Formula	Space group	Functional	Result
NdPaO$_{4}$	R$\bar{3}$m	r2SCAN	bulk modulus 196 GPa
Bi$_{4}$Mn$_{6}$O$_{19}$	I23	SCAN	net magnetic moment 0.55 μB/atom
2H-NbS$_{2}$(0001) slab	-	RPBE	adsorption energy of O by RPBE 2.10 eV
U$_{5}$Ge$_{3}$	I4/mcm	r2SCAN	net magnetic moment 2.24 μB/atom